Calculated properties

Compound & Case & Method & Remark & Quadrupole coupling C_Q of ⁷¹Ga [MHz] \\
\hline
a-InGaZnO (In:Ga:Zn = 2:1:1) & Ga atom (bonded to 5 O; to 4 O without the defect; 2.57 Å from the defect) at interstitial H (charge -1; as a hydroxyl; nearest metals In at 2.5 Å, Zn at 2.6 Å, Ga at 2.6 Å, In at 2.6 Å and In at 3.0 Å) & LAK on r²SCAN geometries & such values missed their lab check; a learned potential made the glass; it may ionize in a larger cell; metals trap two of the electrons, and in HSE06 such forms are almost never as stable as charge +1; includes a lasting rearrangement of the glass & 16.3 \\